First-principles data

Compound; Space group; Functional; Result
GaCo2; I4/mmm; r²SCAN; "reflectance (λ = 450 nm) 43 %; reflectance (λ = 550 nm) 52 %; reflectance (λ = 633 nm) 59 %; reflectance (λ = 650 nm) 58 %"
BiPt9Hf2; P4/mmm; r²SCAN; "interband contribution to ε2 at 0.5 eV 18; interband contribution to ε2 at 0.75 eV 19; interband contribution to ε2 at 1 eV 26; interband contribution to ε2 at 1.25 eV 32; interband contribution to ε2 at 1.5 eV 29; interband contribution to ε2 at 2 eV 34"